{"compound": "a-InGaZnO₄ obtained at a quenching rate of 270 K ps⁻¹", "system": "O atom (bonded to 2 In and 2 Zn at 1.98 to 2.18 Å), defect-free quenched configuration #7", "method": "r2SCAN with semicore states", "remark": "such values missed their lab check; a learned potential made the glass", "NQCC C_Q for ¹⁷O [MHz]": 1.90}